Computed values

amorphous InGaZnO4 of low density (5.24 g/cm³), Zn atom (bonded to 4 O; to 5 O without the defect; 2.38 Å from the defect) at an O vacancy (charge +2; the missing O was bonded to 1 In, 1 Ga and 2 Zn; nearest metals In at 2.3 Å, Zn at 2.4 Å, Zn at 2.5 Å, Ga at 2.8 Å and Zn at 3.4 Å) by HSE06 on r2SCAN geometries (remark: such values missed their lab check; a learned potential made the glass) → ⁶⁷Zn NMR quadrupolar coupling parameter C_Q 10.9 MHz
the gas-phase reaction Si(NMe2)(OMe)3 → Si(NMe2)(OMe)2 + OMe by a collision-limit estimate on ωB97M-V//PBE0-D3(BJ) (remark: not checked against measurements) → log10 of the upper-bound first-order rate constant (s⁻¹) in the high-pressure limit at 200 °C -37.2, log10 of the upper-bound first-order rate constant (s⁻¹) in the high-pressure limit at 300 °C -27.3, log10 of the upper-bound first-order rate constant (s⁻¹) in the high-pressure limit at 400 °C -20.4
DEA reaction of an isolated Mo(C6H6) molecule yielding Mo⁻ and neutral C6H6 by ωB97M-V//ωB97X-D3(BJ) (remark: not checked against measurements) → thermochemical onset at 0 K 0.56 eV
Cl on the Ni site at the (111) twin boundary in MnP-type NiSi, 1 solute atom per 1.14 nm² by DFT-PBEsol (remark: not checked against measurements) → E_seg at the most stable segregation site, relative to a substitutional site in bulk NiSi (negative if bound) -1.76 eV
monoclinic (P21/c) HfO2 with Ce on 6.25% of the cation sites, clamped to the polar phase's (111) plane at -1% biaxial strain, in its own lowest orientation, one quasi-random Hf30Ce2O64 cell by DFT (LDA) (remark: not checked against measurements; the monoclinic phase is strongly distorted) → short lattice constant of the pseudocubic cell 5.011 Å, intermediate edge length of the pseudocubic cell 5.130 Å, maximum pseudocubic lattice parameter 5.317 Å
NbAl3 (I4/mmm), (101) surface, outer planes as cut: Nb/Al/Al/Al at depths of 0.0/0.9/1.8/2.6 Å, axes: 3.8 × 3.8 × 8.6 Å by optB88-vdW//rev-vdW-DF2 (remark: not checked against measurements) → work function 3.5 eV
reaction Ti(N(CH3)2)4* → Ti(N(CH3)2)3* + N(CH3)2* on Si-terminated C49-TiSi2(021) (axes a < c < b) by r2SCAN+rVV10//rev-vdW-DF2 (remark: this method puts whole depositions too far uphill) → ΔE_rxn (species adsorbed separately) -1.23 eV
4H-SiC (P63mc) with Ga on 2.08% of the Si sites (1.0×10²¹ cm⁻³), periodic array of neutral dopants, site beside 4 C (hexagonal), at the undoped r2SCAN lattice, site symmetry 3m, no spin-orbit coupling by LAK on r2SCAN geometries (remark: not checked against measurements; another form is close in energy, and other methods may prefer it) → ΔE on doping of the lowest split VBM level -0.471 eV, share of the valence-band-edge spectral weight in the lowest split level 8 %, dopant-induced energy shift of the second-lowest-lying state split from the valence-band edge 0.098 eV, spectral weight carried by the second-lowest component of the split valence band maximum 90 %
the aqueous cleavage of the Ge-Cl bond of Ge(OH)3-Cl by H3PO4, 3 further explicit waters, etchant at 1 mol/L, associative path by PBE0-D3(BJ)/SMD//B3LYP-D4 (remark: this method missed its lab check) → ΔG_RC relative to isolated reactants (T = 25 °C) 9.4 kJ/mol, Gibbs free energy of the first transition state (Ge-O bond formation) relative to the separated reactants at 25 °C 24.9 kJ/mol, free energy of intermediate 1 (adduct) at 25 °C with respect to the separated reactants 5.2 kJ/mol, Gibbs free energy of the second transition state (H transfer) relative to the separated reactants at 25 °C 21.0 kJ/mol, ΔG(IM2) relative to isolated reactants (adduct, T = 25 °C) 15.9 kJ/mol, Gibbs free energy of TS3 (Ge-Cl bond cleavage and H transfer) relative to the separated reactants at 25 °C 18.4 kJ/mol
corundum (aluminium oxide), carbon on the aluminum site, charge +1, atom: Al with 6 O at 1.79 to 2.26 Å, 3.1 Å from the defect by PBEsol ΔSCF on r2SCAN geometries (remark: such values missed their lab check, which had only other elements) → Al 2p core-level binding energy shift from the defect-free crystal 0.65 eV
amorphous Si3N4, surface groups: 4.3 NH2/nm² + 4.3 NH/nm², reaction N-H* + Hf(OtBu)4 → N-Hf(OtBu)3* + tBuOH (Hf(OtBu)4 = tetrakis(tert-butoxo)hafnium) at a full inhibitor layer of acetic acid (bound by AcOH + NH2* → C2H3O2* + NH3; 4.3 per nm²), less one molecule per cell,, supercell area of 1.16 nm² by HSE06-D3(BJ)//r2SCAN+rVV10 (remark: not checked against measurements; its edge-sharing tetrahedra may be unusually reactive; one patch of a glass that a learned potential made; the slab has a lower form) → energy of the transition state with respect to the separated reactants 1.08 eV, ΔE_TS, inhibited minus uninhibited surface, each at its best site 2.10 eV, reaction energy from the separated reactants to the adsorbed products 0.97 eV, overall reaction energy, separated reactants to separated products 0.62 eV
gas-phase dissociation NbEtCl4 → NbEtCl3 + Cl by PBE0-D3(BJ)//ωB97X-D3(BJ) (remark: not checked against measurements) → bond cleavage energy at 0 K 3.17 eV